GeTe (germanium(II) telluride) in No. 198, without spin polarization; DFT (r2SCAN); crystallographic density Dx 6.03 g cm⁻³; cohesion energy 3.08 eV per atom; vs measured: GeTe (R3m): cohesive energy 589 kJ/mol (heats of formation); GeTe (rhombohedral, low-temperature, R3m): density 6.2 g/cm³ (experimental density)
CuZn2(AsO4)2 in No. 2; r2SCAN+U; crystallographic density Dx 5.03 g cm⁻³; formation energy with respect to competing phases -16 meV atom⁻¹; vs measured: density 5.23 g/cm³ (stranskiite, printed as specific gravity)
MnFe2 in No. 227; DFT (r2SCAN); crystallographic density Dx 7.10 g cm⁻³; formation energy with respect to competing phases 132 meV atom⁻¹; cohesion energy 4.05 eV per atom; total DOS at the Fermi energy 0.76 per eV per atom
Li7V2O6F3 in C2/m; r2SCAN+U; crystallographic density Dx 3.34 g cm⁻³; formation energy with respect to competing phases 23 meV atom⁻¹
Mn3FeBi4 in No. 164; DFT (r2SCAN); crystallographic density Dx 9.26 g cm⁻³; formation energy with respect to competing phases 95 meV atom⁻¹; cohesion energy 2.87 eV per atom; total DOS at the Fermi energy 0.45 per eV per atom
MnSn2Sb3Te2 in No. 166; DFT (r2SCAN); crystallographic density Dx 6.59 g cm⁻³; formation energy with respect to competing phases 86 meV atom⁻¹; cohesion energy 2.86 eV per atom; total DOS at the Fermi energy 0.33 per eV per atom
ScC (scandium monocarbide) in No. 15; DFT (PBEsol); crystallographic density Dx 3.81 g cm⁻³; total DOS at the Fermi energy 0.35 per eV per atom; vs measured: ScC (Fm-3m): density 3.59 g/cm³
Ag2AlO2 in No. 164; DFT (r2SCAN); crystallographic density Dx 7.44 g cm⁻³; cohesion energy 4.72 eV per atom; total DOS at the Fermi energy 0.085 per eV per atom
Mg2Ni2Al2O9 in No. 165; DFT (r2SCAN); crystallographic density Dx 4.50 g cm⁻³; formation energy with respect to competing phases 89 meV atom⁻¹; cohesion energy 5.23 eV per atom
In4GaN5 in P21; r2SCAN+rVV10; crystallographic density Dx 6.84 g cm⁻³; formation energy with respect to competing phases 12 meV atom⁻¹; cohesion energy 3.99 eV per atom
Li5Te4I in No. 139; r2SCAN+rVV10; crystallographic density Dx 4.68 g cm⁻³; formation energy with respect to competing phases 270 meV atom⁻¹; cohesion energy 2.67 eV per atom; total DOS at the Fermi energy 0.64 per eV per atom
Na2InGaSn4 in No. 122; DFT (r2SCAN); crystallographic density Dx 5.11 g cm⁻³; formation energy with respect to competing phases 7 meV atom⁻¹; cohesion energy 2.76 eV per atom
Mg3Se4 in No. 113; r2SCAN+rVV10; crystallographic density Dx 3.75 g cm⁻³; formation energy with respect to competing phases 121 meV atom⁻¹; cohesion energy 3.47 eV per atom
Nb6PbSi in No. 210; DFT (r2SCAN); crystallographic density Dx 9.15 g cm⁻³; formation energy with respect to competing phases 38 meV atom⁻¹; cohesion energy 5.97 eV per atom; total DOS at the Fermi energy 1.11 per eV per atom
Ni9O14 in No. 146; r2SCAN+U; crystallographic density Dx 5.95 g cm⁻³; formation energy with respect to competing phases 75 meV atom⁻¹; total DOS at the Fermi energy 0.32 per eV per atom
Ta3C2 in No. 164; DFT (r2SCAN); crystallographic density Dx 14.75 g cm⁻³; formation energy with respect to competing phases 24 meV atom⁻¹; cohesion energy 8.51 eV per atom; total DOS at the Fermi energy 0.27 per eV per atom
La3TiBi5 in P63/mcm; DFT (r2SCAN); crystallographic density Dx 9.26 g cm⁻³; cohesion energy 4.04 eV per atom; total DOS at the Fermi energy 0.335 per eV per atom
MoPd3Pt3 in No. 176; DFT (r2SCAN); crystallographic density Dx 15.77 g cm⁻³; formation energy with respect to competing phases -9 meV atom⁻¹; cohesion energy 5.20 eV per atom; total DOS at the Fermi energy 0.65 per eV per atom
Sb8Se3 in No. 166; r2SCAN+D4; crystallographic density Dx 6.21 g cm⁻³; formation energy with respect to competing phases 22 meV atom⁻¹; total DOS at the Fermi energy 0.06 per eV per atom
RuOBr2 in No. 71; vdW-DF-cx; crystallographic density Dx 5.66 g cm⁻³; formation energy with respect to competing phases 5 meV atom⁻¹; total DOS at the Fermi energy 0.26 per eV per atom
PdS2 (palladium disulfide) in No. 58; DFT (r2SCAN); crystallographic density Dx 4.66 g cm⁻³; formation energy with respect to competing phases 62 meV atom⁻¹; cohesion energy 3.62 eV per atom; vs measured: PdS2 (orthorhombic, Pbca): density 4.71 g/cm³
Au3ScO6 in No. 12; DFT (r2SCAN); crystallographic density Dx 8.96 g cm⁻³; cohesion energy 4.23 eV per atom
Sr3Nb3Mo4S14F3 in No. 174; DFT (r2SCAN); crystallographic density Dx 4.32 g cm⁻³; formation energy with respect to competing phases 49 meV atom⁻¹; cohesion energy 5.11 eV per atom
Zr3B4S in No. 194; DFT (r2SCAN); crystallographic density Dx 6.02 g cm⁻³; formation energy with respect to competing phases 31 meV atom⁻¹; cohesion energy 6.83 eV per atom; total DOS at the Fermi energy 0.12 per eV per atom
Ba2Nb5O9 in P4/mmm; DFT (r2SCAN); crystallographic density Dx 6.86 g cm⁻³; formation energy with respect to competing phases -11 meV atom⁻¹; cohesion energy 6.68 eV per atom; total DOS at the Fermi energy 0.14 per eV per atom
Sr4Ti4O11 in No. 123; DFT (r2SCAN); crystallographic density Dx 4.99 g cm⁻³; formation energy with respect to competing phases 8 meV atom⁻¹; cohesion energy 6.35 eV per atom; total DOS at the Fermi energy 0.21 per eV per atom
Cs3KNa2Y2(O2)F10 in C2/c; r2SCAN+rVV10; crystallographic density Dx 4.04 g cm⁻³; formation energy with respect to competing phases 42 meV atom⁻¹; cohesion energy 4.74 eV per atom
CsAgF2 in P4/mmm; DFT (r2SCAN); crystallographic density Dx 5.44 g cm⁻³; formation energy with respect to competing phases 47 meV atom⁻¹; cohesion energy 3.32 eV per atom
Y3SnB in No. 221, without spin polarization; DFT (r2SCAN); crystallographic density Dx 5.20 g cm⁻³; cohesion energy 4.96 eV per atom; total DOS at the Fermi energy 0.258 per eV per atom
CoSc6AlO12 in R-3; DFT (r2SCAN); crystallographic density Dx 4.14 g cm⁻³; formation energy with respect to competing phases 15 meV atom⁻¹; cohesion energy 6.79 eV per atom
LaNi2P2 in No. 139; DFT (r2SCAN); crystallographic density Dx 6.84 g cm⁻³; formation energy with respect to competing phases 20 meV atom⁻¹; cohesion energy 5.05 eV per atom; total DOS at the Fermi energy 0.38 per eV per atom
LuYGeAs in No. 160; r2SCAN+rVV10; crystallographic density Dx 7.20 g cm⁻³; formation energy with respect to competing phases 125 meV atom⁻¹; cohesion energy 5.26 eV per atom; total DOS at the Fermi energy 0.45 per eV per atom